La6Cu2SiGeSe14 in P3 | HISS+SOC | energy of mixing from La3CuSiSe7 and La3CuGeSe7 in the P63 structure 0.143 meV/atom